{"formula": "MgRhRuSi (110)", "sg": "F-43m", "case": "slab thickness = 6.3 Å", "xc": "HSE", "calculated VBM–CBM gap [eV]": 0.00}
{"formula": "O8Rb", "sg": "P4/mmm", "case": "neutral point defect V_Rb, in the oxygen-rich limit, using a cell of 36 atoms", "xc": "rVV10", "ΔEf [eV]": -0.81}
{"formula": "Ag4SiSe4", "sg": "Cm", "xc": "GGA-PBEsol", "formation energy [eV atom⁻¹]": -0.13}
{"formula": "ZrIr4Sn6", "case": "(001) film, about 10 Å thick (on the ordered crystal's own axes), with Pb for the outermost Sn", "xc": "HSE", "remark": "doubtful: this k-mesh is coarse for a metal", "work function φ [eV]": 4.26}
{"formula": "Bi2Sb2SeTe5", "sg": "P2/m", "xc": "rev-vdW-DF2", "mean atomic volume [Å3/atom]": 32.8}
{"formula": "Mg2Pb2SnS5", "sg": "R3m", "case": "(11-20) surface, 7.9 Å film", "xc": "vdW-DF2", "remark": "doubtful: the cells may differ in a second way, such as a distortion that only some of them made, so their differences needn't come from the stated change", "calculated minimum direct band gap [eV]": 1.788}
{"formula": "Ag3Cu4", "sg": "Cm", "case": "(010) surface, 6.9 Å film", "xc": "r²SCAN+D3(BJ)-ATM+SOC", "calculated VBM–CBM gap [eV]": 0.00}
{"formula": "Au3Co2Ti3", "sg": "P-62m", "xc": "r²SCAN+rVV10", "mean density of states in a window of roughly ±0.4 eV centred on EF [states/eV per atom]": 0.653}